Calculations on an In atom (bonded to 5 O at 2.09 to 2.28 Å) in In2O3 (amorphous) (pristine, quenched model 7) with r²SCAN (remark: such values missed their lab check, which had only other elements; a learned potential made the glass) yield a ¹¹⁵In nuclear quadrupole coupling constant (C_Q) of 374 MHz and an electric field gradient asymmetry parameter of 0.46.

With PBEsol ΔSCF on r²SCAN+rVV10 geometries, we obtain for a surface O atom (bonded to Si, and to Hf of the adsorbate; 0.3 Å below the adsorbate-free surface's top heavy atom) beside the adsorbed product of the step O-HfCl3* + AcOH → O-HfCl2(OAc)* + HCl (earlier: HfCl4 binds at O-H and loses Cl as HCl) on silanol-terminated SiO2 (α-cristobalite, (101) face) with 4.9 single ≡Si–OH sites per nm² (adsorbed at a surface density of 0.61 × 10¹⁴ per cm²) (remark: its lab check passed, but had no case like this; the product may have lower forms) an E_B(O 1s) (adsorbate-free surface E_vac = 0, calibrated to one experimental line) of 537.12 eV and a ΔE_B(O 1s) relative to the substrate line of -0.82 eV.

Calculations on a Fe_{i} center in N3Nb4 [No. 139] with RPBE on r²SCAN geometries (remark: not checked against measurements) yield a Fe defect formation energy (reference: elemental bulk Fe) of 3.12 eV.

Calculations on an In atom (bonded to 6 O at 2.07 to 2.40 Å) in amorphous phase of In-Ga-Zn-O with 2:1:2 cation stoichiometry (pristine, quenched model 7) with HSE06 on r²SCAN geometries (remark: such values missed their lab check, which had only other elements; a learned potential made the glass) yield a ¹¹⁵In nuclear quadrupole coupling constant (C_Q) of 321 MHz.

With GGA-PBEsol, we obtain for a single platinum adatom on titanium (0001) subjected to 1.5% in-plane biaxial compression (remark: not checked against measurements; the program warned about an electronic state) a lowest-barrier direction's hop activation energy of 0.274 eV.

Calculations on the (Al_{Zr} + Ti_{Hf}) complex in HfO4Zr [No. 7] (polar orthorhombic phase, Hf and Zr in alternate (001) planes, charge -1, atom: Al with 6 O at 1.91 to 2.10 Å, part of the defect) with r²SCAN ΔSCF (remark: such values missed their lab check, which had only other elements) yield an Al 2p BE shift referenced to the aluminum-on-hafnium defect with charge -1 of -0.07 eV, an initial-state component of the Al 2p XPS chemical shift, referenced to aluminum substituting for hafnium in the -1 charge state of -0.09 eV and a final-state contribution to the Al 2p core-level shift relative to Al on the Hf site in charge state -1 of 0.02 eV.

Calculations on an O atom (in O3Ru; bonded to Ru, and to 2 Si of the surface) of reacted RuO4 (split into O2Ru (on Ge and Si), O (on Ge and Si) and O (on Si)) on Si0.5Ge0.5(100)(2×1) surface with one chlorine atom bonded to each end of every dimer (adsorbed at a surface density of 0.82 × 10¹⁴ per cm²) with PBEsol ΔSCF on r²SCAN+rVV10 geometries (remark: its lab check passed, but had no case like this; one random arrangement of the alloy; other products may be lower) yield an E_B(O 1s) (adsorbate-free surface E_vac = 0, calibrated to one experimental line) of 537.91 eV.

With HSE06 on r²SCAN geometries, we obtain for an O atom (bonded to 2 Ga and 1 Zn; 2.91 Å from the defect) at an O vacancy (charge +2; the missing O was bonded to 3 Ga; nearest metals Ga at 1.7 Å, Ga at 1.9 Å, Ga at 2.5 Å, Ga at 3.3 Å and Zn at 3.3 Å) in amorphous GaZnO_x (Ga/Zn = 2/1) (remark: such values missed their lab check; a learned potential made the glass; includes a lasting rearrangement of the glass) a C_Q(¹⁷O) of 5.91 MHz.

With HSE, we obtain for Mg on Ga's site next to Si on Ga's site in wurtzite GaN [P63mc] (in its lowest form at each charge) (remark: not checked against measurements) a change in defect formation energy at -1.5% volumetric strain under hydrostatic deformation, charge state 0 of -54 meV, a change in defect formation energy at +1.5% volumetric strain under hydrostatic deformation, charge state 0 of 50 meV, a change in defect formation energy at -2% biaxial strain in the (001) plane for charge state 0 of -87 meV, a change in defect formation energy at +2% biaxial strain in the (001) plane for charge state 0 of 54 meV, a strain-induced shift in formation energy for the lowest-energy defect orientation, uniaxial stress along [100], -1% strain, q = 0 of -19 meV and a strain-induced shift in formation energy for the lowest-energy defect orientation, uniaxial stress along [100], +1% strain, q = 0 of 0 meV.

With harmonic transition-state theory on optB88-vdW//rev-vdW-DF2, we obtain for Ni(PF3)2(a) → Ni(PF3)(a) + PF3(a) at the Al-terminated Ni2Al3(10-11) surface (remark: the same calculation in rev-vdW-DF2 missed its lab check on barriers; an adsorbate has partly split) a log10 of the site-normalized backward rate constant in s⁻¹ at unit coverages, 300 °C of -1.5.

With r²SCAN, we obtain for a Zn atom (bonded to 4 O; 3.90 Å from the defect) at an O vacancy with one H 2.9 Å away (charge -1; as H on metal; the missing O was bonded to 1 Ga and 3 Zn; the metals nearest to the vacant site are Zn at 1.7 Å, Ga at 1.7 Å, Zn at 1.7 Å, Zn at 2.6 Å and Zn at 2.9 Å) in amorphous In-Ga-Zn oxide (In:Ga:Zn = 1:3:6) (remark: such values missed their lab check; a learned potential made the glass; metals trap two of the electrons, and in HSE06 such forms are almost never as stable as charge +1; the sign means little, as η is near 1) a C_Q (e²qQ/h) of ⁶⁷Zn of 17.9 MHz and an electric field gradient asymmetry parameter of 0.91.

Calculations on an Al atom (in C2H6Al; bonded to 2 C, and to 2 P of the surface) of the adsorbed product of the step AlMe3 → AlMe2* + Me* on bare InP(110) (coverage 0.68 per nm²) with r²SCAN ΔSCF on r²SCAN+rVV10 geometries (remark: its lab check passed, but had no case like this; its calibration, in a metal, may not carry over; the product may have lower forms) yield an E_B(Al 2p3/2) (adsorbate-free surface E_vac = 0, calibrated to one experimental line) of 77.98 eV.

Calculations on the (Ta_{Hf} + H_{i}) complex in monoclinic HfO2 [No. 14] (charge -1, spin 1/2, about C1 symmetry, nucleus: Hf with 7 O at 2.01 to 2.28 Å, 3.9 Å from the atom with the most spin) with HSE (remark: hardly checked against measurements for such a metal; the isotropic part lacks core polarization) yield a smallest-magnitude principal value of the ¹⁷⁷Hf hyperfine tensor of 6.50 MHz, a ¹⁷⁷Hf HFC principal value A_ii (second largest in magnitude) of 6.62 MHz and a largest-magnitude principal value of the ¹⁷⁷Hf hyperfine tensor of 7.75 MHz.

With r²SCAN+rVV10, we obtain for a free-standing (110) film of 6 cation layers cut from rutile (P42/mnm) TiO2 (2×1 cell, bare, doped with 2 Ga for Ti and 1 O vacancy per 38 Å² cell, dopants in the outermost cation layer) (remark: this method missed its lab check) an energy change on moving Ga from the film's middle to the site, negative if favorable of -0.285 eV per Ga.

Calculations on a Ga atom (neighbours O at 1.84, 1.92, 1.92 and 2.13 Å; H at 1.70 Å; nearest metal Zn at 3.08 Å; 1.69 Å from the defect) at an O vacancy holding one H (charge 0; as H on metal; the missing O was bonded to 1 In, 1 Ga and 1 Zn; nearest metals Ga at 1.7 Å, Zn at 1.9 Å, In at 2.5 Å, In at 3.7 Å and In at 3.9 Å) in amorphous phase of In-Ga-Zn-O with 2:1:1 cation stoichiometry with HSE06 on r²SCAN geometries (remark: a learned potential made the glass; it may ionize in a larger cell; this form is never the stable one in HSE06) yield a local s spin magnetization inside the PAW sphere of 0.015 electrons, a p contribution to the atom's net spin in its projector augmented-wave (PAW) sphere of 0.020 electrons and a d spin density integrated over the atom's PAW sphere of 0.004 electrons.

With rev-vdW-DF2, we obtain for the band of the In-O stretch of OH bonded to Ga and In (mixed with the skeletal bend at OH bonded to Ga and In; skeletal bend at Mo bonded to Cl and four O; one mode per cell) at the reacting site before the step O-H* + O-MoO2Cl* → (O)2MoO2* + HCl (earlier: MoO2Cl2 binds at O-H and loses Cl as HCl) on amorphous InGaZnO4 with a surface OH density of 6.9 nm⁻² (1.2 nm² surface cell) (remark: such values missed their lab check in r2SCAN+rVV10; one small patch, and a learned potential made the glass; less sure, as it couples to atoms that were held) a harmonic frequency of 396 cm^-1.

With r²SCAN, we obtain for a Ga atom (with a share of the trapped electrons; neighbours O at 1.88, 1.94 and 1.94 Å; nearest metal Ga at 2.41 Å; 3.41 Å from the defect) at interstitial H (charge -1; as a hydroxyl; nearest metals Ga at 2.4 Å, Ga at 2.5 Å, Ga at 2.7 Å, Ga at 3.3 Å and Ga at 3.3 Å) in Ga2O3 (amorphous) (remark: a learned potential made the glass; metals trap two of the electrons; includes a lasting rearrangement of the glass) an additional s electron count in the atom's sphere compared with its defect-free value of 0.16.

Calculations on the (Mg_{Al} + Mg_{Al}) complex in AlN (charge 0, spin 1, about Cs symmetry, nucleus: N with 3 Al at 1.91 Å and 1 Mg at 2.29 Å, 3.2 Å from the atom with the most spin) with HSE yield an isotropic hyperfine parameter A_iso of ¹⁴N of 8.42 MHz, a ¹⁴N anisotropic hyperfine constant b (A∥ = a + 2b) of 15.5 MHz, a ¹⁴N NQCC of 5.17 MHz, an asymmetry parameter η of 0.02, a ∫(ρ↑ − ρ↓) dV over the atom's Voronoi cell of 0.666 electrons and an integrated s spin density inside the atomic PAW sphere of 0.015 electrons.

Calculations on a hydroxyl's O at interstitial H (charge +1) in amorphous In-Zn oxide (In:Zn = 5:1) with r²SCAN with half a core hole (remark: such values missed their lab check; a learned potential made the glass; some sites include a lasting rearrangement of the glass) yield an O K-edge NEXAFS centroid position (528 to 548 eV, broadened by 1 eV, energy axis calibrated on the experimental ZnO peak, mean of 28 absorbing sites) of 539.80 eV, a centroid energy E_c of the O K-edge X-ray absorption spectrum (integration window 528–548 eV, 1 eV broadening, measured ZnO peak as energy calibrant, smallest value for 28 sites) of 539.33 eV, a center of gravity of the O K-edge absorption spectrum between 528 and 548 eV (broadened by 1 eV, calibrated against the measured peak of ZnO, highest of 28 sites) of 540.14 eV, an O K-edge centroid scatter (1σ, 28 sites) of 0.20 eV, a centroid of the O K-edge X-ray absorption spectrum from 528 to 548 eV, broadened by 1 eV, aligned to the experimental peak of ZnO and averaged over the 6 O sites coordinated by 2 In and 1 Zn of 539.82 eV and an O K-edge XAS centroid (528–548 eV, 1 eV broadening, calibrated to the measured ZnO peak, averaged over the 17 O sites bonded to 3 In) of 539.78 eV.

With r²SCAN, we obtain for sodium interstitial in amorphous Ru80P20 (largest-void insertion with ionic relaxation, mean of the per-site values) (remark: a learned potential made the glass) a Bader effective charge of Na at its stable site, positive for electron loss of 0.76 e, a V_B(Na), relaxed site of 6.5 Å³, a local magnetic moment of Na in the relaxed position of 0 μ_B and a first-neighbour distance of the Na atom at its local energy minimum of 2.57 Å.

With r²SCAN+rVV10, we obtain for N on 1L 1T-PtS2 (one adsorbed atom) (remark: this method missed its lab check on barriers; the adatom is metastable, as it's lower once it enters or rearranges the surface; it may sink or react before it hops) a lowest-barrier direction's hop activation energy of 1.755 eV.

With r²SCAN, we obtain for Be diffusion along the coincidence interface of Rh(111) with Al-terminated α-Al2O3(0001) (matched at 3:1 surface cells, rotated by 30°, Al2O3 strained by -2.2% and -2.2%) (remark: this method missed its lab check; an idealized interface; the cell's two interfaces act on each other across the thin layer) a [-101] diffusion activation energy, migration plus any defect formation of 1.61 eV, a [1-21] diffusion activation energy, migration plus any defect formation of 1.61 eV, an activation energy difference relative to bulk diffusion, along the easiest direction of -1.39 eV and a minimum Q_gb plus segregation energy, relative to lattice diffusion of -3.12 eV.

With r²SCAN, we obtain for a N_{O} center in anatase (O2Ti) (net spin moment: 1 μB for charge +2, 0 μB for charge +1, metastable defect configuration for charge +1) (remark: one charge is never the lowest (negative U); it has rearranged away from the named sites; a lower electronic state was found; one vibration describes it poorly; the host also self-traps holes; such barriers missed their lab check, and real ones can be far lower) a classical hole capture barrier at charge +1 from the configuration coordinate diagram of 0.25 eV and a Marcus hole-capture barrier, q = +1 of 0.19 eV.

With PBE0-D3(BJ) on r²SCAN+rVV10 geometries, we obtain for the reaction Si-O + HBr → Si-Br + H-O of one molecule with one Si-O bond in fluorosilicate glass (SiOF) with 7 atomic percent fluorine (model composition Si36F8O68) (scission of one 1.63 Å bond chosen for its low-energy product, with 4 O around the attacked silicon and 2 Si subtending 128° at the leaving oxygen) (remark: the same calculation in r2SCAN+rVV10 missed its lab check on reaction energies; the glass is a bond-switching model) a reaction energy ΔE referenced to the isolated molecule and the bare glass, negative if favorable of -0.22 eV.